VCrIrSi (space group F-43m, cubic) was studied in r2SCAN (remark: doubtful: it includes the strain energy of another functional's geometry), where its ΔHf equals -0.48 eV atom⁻¹. Cd substituting for Ag in CaMgAgGa (space group F-43m) (1 in 8) was studied in r2SCAN, where its average DOS within approximately ±0.4 eV of the Fermi level equals 0.384 states/eV per atom. Within PBEsol, a (001)-oriented B1 cerium antimonide surface (12.5-Å-thick slab) is found to have a work function φ of 3.68 eV. Within r2SCAN, a neutral Se vacancy defect (site 1 of 3) in Sc6ZnSe5 (space group C2/m, monoclinic) (supercell size: 36 atoms) is found to have an average nearest-neighbor outward relaxation at the defect site of -0.014 Å and a maximum change in position of a host atom of 0.035 Å. a (100)-oriented tetraberyllium boride surface (space group P4/nmm, tetragonal) (6.7-Å-thick slab) was studied in r2SCAN, where its average DOS within approximately ±0.2 eV of the Fermi level equals 0.172 states/eV per atom. A film with its surfaces parallel to the (110) planes of YAuAgIn (t ≈ 10 Å, outermost Ag atoms replaced with Cu) was studied in r2SCAN, where its work function φ equals 3.73 eV. Within LDA, Re substituting for Ge in cristobalite-like GeSe2 (space group I-42d) (1 in 10) is found to have a total magnetization of the cell of 0.967 μB and a maximum local spin moment of 0.458 μB. Pt3SSe3Te2 (space group Cm, monoclinic) was studied in r²SCAN+D3(BJ), where its average DOS within approximately ±0.4 eV of the Fermi level equals 0.216 states/eV per atom. Within PBEsol, a film with its surfaces parallel to the (001) planes of Y5GeTe4 (t ≈ 9 Å, outermost Y atoms replaced with Lu) is found to have a work function φ of 3.23 eV. A film with its surfaces parallel to the (110) planes of CaSc4Pd5 (thickness t ≈ 9 Å (ordered-cell indices), Ba substitution at the outermost Ca sites) was studied in HSE12s, where its average DOS within approximately ±0.2 eV of the Fermi level equals 0.552 states/eV per atom. Cu4ZnCdGe2S2Se6 (space group Cm) was studied in HLE17, where its electron band mass equals 0.13 m_0. Al substituting for Cu in infinite-layer SrCuO2 (space group P4/mmm) (25% Al) was studied in LAK (remark: doubtful: the average over energy may be far from the value at the Fermi level itself, and can even change the other way), where its average DOS within approximately ±0.4 eV of the Fermi level equals 0.139 states/eV per atom.